| Crystal | Case | Functional | Remark | O 1s binding energy shift without final-state effects, relative to the O average in the defect-free film [eV] | Initial-state O 1s core-level shift (CLS) from the same atom's binding energy in the pristine structure [eV] |
|---|---|---|---|---|---|
| a-In–Ga–Zn–O with cation ratio In:Ga:Zn = 1:4:1 | O atom (neighbours Ga at 1.89 Å (which has 5 O), Ga at 1.97 Å (5 O), Zn at 2.03 Å (4 O), In at 2.29 Å (5 O); 3.65 Å from the defect) at interstitial H (charge -1; as H on metal; nearest metals Ga at 1.8 Å, In at 1.9 Å, Ga at 2.2 Å, Ga at 3.2 Å and Ga at 3.3 Å) | r²SCAN | not checked against measurements; a learned potential made the glass; usually not the lowest form at this charge; includes a lasting rearrangement of the glass; without the cell's charged background, about 0.2 eV higher per unit of positive charge; with the core hole its sign may differ | -0.61 | -0.56 |
| indium gallium oxide (amorphous, 1 In per 2 Ga) | O atom (bonded to 2 In and 1 Ga; 3.33 Å from the defect) at an O vacancy (charge +2; the missing O was bonded to 1 In and 2 Ga; nearest metals In at 2.4 Å, Ga at 2.5 Å, Ga at 2.6 Å, Ga at 2.8 Å and Ga at 3.2 Å) | r²SCAN | not checked against measurements; a learned potential made the glass; includes a lasting rearrangement of the glass; without the cell's charged background, about 0.2 eV higher per unit of positive charge; with the core hole its sign may differ | -0.33 | 0.15 |
| gallium zinc oxide (amorphous, 2 Ga per 1 Zn) | O atom (bonded to 3 Ga; 3.80 Å from the defect) at interstitial H (charge -1; as a hydroxyl; nearest metals Ga at 2.4 Å, Ga at 2.6 Å, Ga at 2.9 Å, Zn at 3.0 Å and Ga at 3.1 Å) | r²SCAN | not checked against measurements; a learned potential made the glass; metals trap two of the electrons; without the cell's charged background, about 0.2 eV higher per unit of positive charge; with the core hole its sign may differ | 0.57 | 0.14 |
| gallium zinc oxide (amorphous, 5 Ga per 1 Zn) | O atom (bonded to 3 Ga; 1.75 Å from the defect) at an O vacancy with one H 3.9 Å away (charge +1; as H on metal; the missing O was bonded to 3 Ga; the metals nearest to the vacant site are Ga at 1.8 Å, Ga at 2.1 Å, Ga at 2.4 Å, Ga at 2.9 Å and Ga at 3.2 Å) | r²SCAN | not checked against measurements; a learned potential made the glass; without the cell's charged background, about 0.2 eV higher per unit of positive charge; with the core hole its sign may differ | 0.31 | -0.50 |
| amorphous Ga-Zn oxide (Ga:Zn = 1:2) | O atom (bonded to 2 Ga and 2 Zn; 3.55 Å from the defect) at an O vacancy (charge 0; the missing O was bonded to 4 Zn; nearest metals Zn at 1.4 Å, Zn at 1.4 Å, Zn at 1.7 Å, Zn at 3.1 Å and Zn at 3.4 Å) | r²SCAN | not checked against measurements; a learned potential made the glass; with the core hole its sign may differ | 0.01 | -0.19 |
| amorphous In-Ga-Zn oxide (In:Ga:Zn = 1:3:6) | O atom (bonded to 1 Ga and 3 Zn; 3.14 Å from the defect) at interstitial H (charge -1; as H on metal; nearest metals Zn at 1.6 Å, Zn at 1.8 Å, Zn at 2.6 Å, Ga at 2.9 Å and Ga at 3.4 Å) | r²SCAN | not checked against measurements; a learned potential made the glass; usually not the lowest form at this charge; includes a lasting rearrangement of the glass; without the cell's charged background, about 0.2 eV higher per unit of positive charge; with the core hole its sign may differ | 0.62 | 0.23 |
| indium gallium oxide (amorphous, 1 In per 1 Ga) | O atom (bonded to 3 In and 1 Ga; to 2 In and 1 Ga without the defect; 2.97 Å from the defect) at an O vacancy holding two H (charge 0; as two H on metals; the missing O was bonded to 3 In and 1 Ga; nearest metals In at 1.9 Å, In at 2.1 Å, Ga at 2.4 Å, In at 2.5 Å and In at 3.9 Å) | r²SCAN | not checked against measurements; a learned potential made the glass; with the core hole its sign may differ | 0.28 | 0.31 |
| a-In–Ga–Zn–O with cation ratio In:Ga:Zn = 3:1:1 | O atom (bonded to 1 In and 2 Ga; 3.18 Å from the defect) at an O vacancy holding one H (charge +1; as H on metal; the missing O was bonded to 1 In and 2 Ga; nearest metals Ga at 1.9 Å, Ga at 2.2 Å, In at 2.8 Å, In at 3.4 Å and In at 3.5 Å) | r²SCAN | not checked against measurements; a learned potential made the glass; without the cell's charged background, about 0.2 eV higher per unit of positive charge; with the core hole its sign may differ | 0.28 | 0.02 |